Computed values

PET-OMat-S (machine-learned potential) run on SrPb2Se3 (Immm) finished: atomic volume = 30.6 Å^3/atom
r2SCAN run on SrCu₂AsSb (P4/nmm, tetragonal), substitutional Sn impurity at the Sb site (SnSb), 1 in 8 finished: substitution energy E_sub = 0.68 eV
PET-OMat-S (machine-learned potential) run on stannite Cu₂CdSiTe₄ (I-42m, tetragonal), substitutional Se impurity at the Cu site (SeCu), 1 in 8 finished: substitution energy E_sub = 1.47 eV
optB86b-vdW run on Ba₂SrCl₆ (1 1 0) (Immm, orthorhombic), 8.2 Å film finished: theoretical band gap E_g = 5.08 eV